Calculated properties

- VNi5As [P4/mmm]: HSE06 (remark: doubtful) formation energy from the elements -0.22 eV per atom
- tetragonal AuCs5O2Te [P4/mmm]: LDA formation energy from the elements -1.17 eV per atom
- orthorhombic CsPbBr3 [Pnma]: PET-OMat-S (machine-learned potential) formation energy from the elements -1.46 eV per atom
- orthorhombic indium(III) telluride (In2Te3) [Imm2]: vdW-DF-C09 formation energy from the elements -0.24 eV per atom; vs observed: In2Te3 (cubic, F-43m): formation enthalpy = -191.6 kJ/mol (298 K)
- monoclinic Ni3Pt2B2 [C2/m]: PET-OMat-S (machine-learned potential) formation energy from the elements -0.23 eV per atom
- orthorhombic GaAu [Pnma]: LDA (remark: doubtful: it includes the strain energy of another functional's geometry) formation energy from the elements -0.25 eV per atom
- Co2Ga2Ge [P-3m1]: RPA@r2SCAN formation energy from the elements -0.21 eV per atom
- Ge2HfCl7F [Cm]: HSE06 (remark: doubtful: it includes the strain energy of another functional's geometry) formation energy from the elements -1.50 eV per atom
- LaFeC2 [Cc]: LDA (remark: doubtful) formation energy from the elements -0.25 eV per atom
- Ga8Bi4As3Sb [P3m1]: PBEsol formation energy from the elements -0.03 eV per atom
- rhombohedral Ir3Te4 [R-3m]: rev-vdW-DF2 formation energy from the elements -0.03 eV per atom
- rhombohedral ordered NaCdP0.5Sb0.5 [R3m]: PBEsol formation energy from the elements -0.25 eV per atom